Simulation summary

Compound & Case & Functional & Remark & ΔG⦵ at 25 °C [kJ/mol] \\
\hline
aqueous conversion of [Ti(C3H2O4)(H2O)4]⁺ (octahedral, doublet, ligand bound by 2 carboxyl O) to [Ti(C3H3O4)(OH)(H2O)4]⁺ (octahedral, doublet, ligand bound by 1 carboxyl O, protonated at carboxyl O) & balanced by liquid water; ligand, in any protonation state: malonate & LC-ωPBE-D3(BJ)/SMD//B3LYP-D4 with no outer waters & not checked against measurements & 19.2 \\
aqueous conversion of [Co(CH2N5)(CH3N5)(OH)(H2O)3]⁺ (octahedral, singlet, ligand bound by 2 ring N, protonated at ring N) to [Co(CH2N5)2(H2O)4]⁺ (octahedral, quintet, ligand bound by 2 ring N) & balanced by liquid water; ligand, in any protonation state: 5-aminotetrazolate & r2SCAN-D4/SMD//B3LYP-D4 with no outer waters & not checked against measurements & 53.8 \\
the aqueous conversion of [MoO(C3H2O4)(OH)(H2O)2] (distorted octahedral, doublet, ligand bound by 2 carboxyl O) to [MoO(C3H2O4)(OH)(H2O)] (trigonal bipyramidal, doublet, ligand bound by 2 carboxyl O) & balanced by liquid water; ligand, in any protonation state: malonate & LC-ωPBE-D3(BJ)/SMD//B3LYP-D4 with no outer waters & not checked against measurements & 4.5 \\
aqueous conversion of [Ba(C3H2O4)(H2O)8] (tricapped trigonal prismatic, singlet, ligand bound by 1 carboxyl O) to [Ba(C3H2O4)(H2O)6] (dodecahedral, singlet, ligand bound by 2 carboxyl O) & balanced by liquid water; ligand, in any protonation state: malonate & PBE0-D3(BJ)/SMD//B3LYP-D4 with no outer waters & not checked against measurements & -15.5 \\